Simulation summary

1. Al₂O₃/In₀.₅Ga₀.₅As(001) with the substrate ending in a cation plane, O atom (bonded to 4 Al at 1.77 to 2.15 Å; 4.8 Å from the defect's centre; 5.0 Å into the amorphous Al2O3 from the interface) at an O vacancy (charge +2; 0.8 Å into the amorphous Al2O3 from the interface) in a stack: r²SCAN ΔSCF on HSE06 geometries (remark: atoms' shifts narrowly missed their lab check; one small model of the interface; the alloy is an ordered stand-in; atoms move off their sites) O 1s chemical shift relative to the same atom in the absence of the defect 1.30 eV
2. α-quartz silicon(IV) oxide in P3₂21, No. 154, pair made of a Si monovacancy and substitutional Zr on the Si site, net spin 1 μB at charge -1 and 0 μB at charge -2: HSE06 (remark: the same atoms are lower as another defect; it has rearranged away from the named sites; such values missed their lab check) PL FWHM (0 K, electron capture, initial charge -1) 0.69 eV, photoluminescence linewidth at 0 K for recombination of a valence-band hole with the defect in charge state -2 0.66 eV